First-principles data

According to r²SCAN, GaSbO4 in #109 (partner: Al(001), face: (1 0 0)) has a W_adh with Al(001) (DFT, r²SCAN) of 1.85 J m-2, an adhesion-to-cohesion ratio for contact with aluminum (001) at the r²SCAN level of 0.862 and a specific interfacial energy in contact with aluminum (001) using the r2SCAN functional of 0.46 J m-2. At the r²SCAN level, EuOsSi2 in P21/m (partner: Al(001), face: (0 0 1)) shows a W_adh with Al(001) (DFT, r²SCAN) of 2.01 J m-2, an adhesion-to-cohesion ratio for contact with aluminum (001) at the r²SCAN level of 0.938 and a specific interfacial energy in contact with aluminum (001) using the r2SCAN functional of 0.37 J m-2.